DFT (r2SCAN) predicts that a Ta₂Ni/Cd₂SeTe(001) Schottky contact has an interfacial energy of 0.61 J/m².

HSE06+SOC gives In0.25Ga0.75N/Al0.75Ga0.25N on GaN(0001) (remark: this method failed a lab check: barrier for holes) a VBM of the first layer relative to the second layer of 0.690 eV.

r²SCAN+rVV10 with HSE06 band edges gives the Ce(111)–LiYF₄(112) interface an n-type barrier height of 2.63 eV.

r²SCAN+rVV10 gives P6422 TaSi2(0001) on C2/c Y2SiO5(11-1) a shortest nearest-neighbour distance across the interface of 1.91 Å and an interfacial dipole of 1.95 eV.

a dielectric-dependent hybrid+SOC gives β-Al1.25In0.5Ga0.25O3/β-Al0.5In0.25Ga1.25O3 on β-Al0.5In0.25Ga1.25O3(010) (remark: this method failed a lab check: barrier for holes) a VBM of the first layer relative to the second layer of -0.236 eV.

DFT (r2SCAN) gives a Ti₂Pd/GaAs(100) Schottky contact an interfacial energy of 0.22 J/m².

DFT (r2SCAN) predicts that NiSi(001) film on Si(001) substrate, Ti on the Ni site at the interface (incorporated dose: 0.56x10^14 at/cm2) (remark: the contact is strongly strained; an idealized interface; this method failed its lab check) has a ΔE_seg (NiSi bulk → interface) of -1.84 eV.

r²SCAN+rVV10 gives the Ag(001)–RuO₂(101) interface a separation work of 1.41 J/m², a work of adhesion (capped at twice the metal surface energy) of 1.41 J/m², a θ_c of 85 ° and an interface distance d_int of 1.90 Å.

r²SCAN+rVV10 predicts that LaSn₃(110) on Ca₃WO₆(10-1) has a shortest nearest-neighbour distance across the interface of 2.16 Å and an interfacial dipole of 0.28 eV.

r²SCAN+rVV10 with HSE06 band edges gives CuInSe₂(110)/CuGaSe₂(110) a VBM of the film relative to the substrate of 0.06 eV.

DFT (r2SCAN) gives ScSi on Si(001), with segregated Zn an interfacial energy of 1.00 J/m².

DFT (r2SCAN) gives the largely disordered Ni₃Y/a-Al₂O₃ interface, with 7 interfacial O atoms per nm² (remark: a learned potential made the glass) a work function of the metal surface exposed by separating the interface of 3.238 eV.

DFT (r2SCAN) predicts that Sc in place of Ga or In at the interface of In0.25Ga0.75As on GaAs(001) (1.56×10¹⁴ per cm²) has an energy at the Ga site in bulk GaAs relative to the main interface site of 0.28 eV, an energy change on moving the impurity from the main interface site to the Ga site in the 7th atomic layer of GaAs of 0.28 eV, an energy relative to the main interface site (Ga site, third atomic layer of GaAs) of 0.24 eV, a total energy with the impurity replacing Ga in the first atomic layer of GaAs minus that with it at the main interface site of 0.20 eV, an energy change on moving the impurity from the main interface site to the In site in the second atomic layer of In₀.₂₅Ga₀.₇₅As of 0.30 eV and an energy change on moving the impurity from the main interface site to the Ga site in the second atomic layer of In₀.₂₅Ga₀.₇₅As of 0.00 eV.

r²SCAN+rVV10 predicts that LuTaO₄(11-1) on InTaO₄(11-1) has an ideal work of separation (W_sep) of 2.61 J/m², a shortest nearest-neighbour distance across the interface of 1.98 Å and an interfacial dipole of -0.03 eV.

DFT (r2SCAN) gives MgRh on diamond(001) an interfacial energy of 4.18 J/m².

r²SCAN+rVV10 gives Sc₅Si₃(0001) on CaF₂(111) a shortest nearest-neighbour distance across the interface of 2.04 Å and an interfacial dipole of 1.45 eV.

HSE06 with r²SCAN's spin-orbit shift gives a vertical WTeSe/HfSe₂ heterostructure of monolayers a theoretical energy gap of the bottom layer of 1.132 eV and a theoretical energy gap of the top layer of 1.493 eV.

a dielectric-dependent hybrid+SOC gives the KNbO₃/CaTiO₃ heterojunction (substrate: LaAl₀.₇₅Lu₀.₂₅O₃(001)) (remark: this method failed a lab check: barrier for electrons) a CBM of the second layer relative to the first layer of 0.872 eV.

r²SCAN+rVV10 gives Sr₃Fe₂O₅Br₂ in bilayer form (remark: this method failed a lab check: normal stiffness) a normal stiffness of 35.9 GPa/nm.

r²SCAN+rVV10 with HSE06 band edges predicts that AlInN₂(010) [wurtzite (10-10)]/monoclinic Ga₂O₃(100) has a VBM of the film relative to the substrate of 1.78 eV and a CBM of the film relative to the substrate of 0.13 eV.

HSE06 with r²SCAN's spin-orbit shift predicts that a vertical ZrSeS/PtTe₂ heterostructure of monolayers (remark: unreliable, as it has next to no gap) has a theoretical energy gap of the bottom layer of 0.646 eV and a theoretical energy gap of the top layer of 1.376 eV.

DFT (r2SCAN) predicts that the crystalline W₃AlN₄/a-ZrO₂ interface, with 2 interfacial O atoms per nm² (remark: a learned potential made the glass) has a work function of the metal surface exposed by separating the interface of 4.717 eV and a W_sep (unrelaxed) of 3.984 J/m².

r²SCAN+rVV10 with HSE06 band edges predicts that a vertical SnSe/MoS₂ heterostructure of monolayers has a CBM of the top layer relative to the bottom layer of 0.809 eV.

r²SCAN+rVV10 with HSE06 band edges predicts that LaOF(100)/SiB₃(110) has a VBM of the film relative to the substrate of -2.35 eV and a CBM of the film relative to the substrate of 1.86 eV.